DFT results

aqueous [Cu(C3H4N2)2(OH)(H2O)2]⁺, square pyramidal, doublet, ligand bound by 2 ring N, protonated at ring N ×2; ligand, in any protonation state: pyrazole
functional: B3LYP-D4/C-PCM with no outer waters
shortest bond length from Cu to the ligand's ring N: 2.002 Å
longest bond length from Cu to the ligand's ring N: 2.015 Å
bond length from Cu to hydroxide: 1.910 Å
shortest bond length from Cu to water: 2.085 Å
longest bond length from Cu to water: 2.423 Å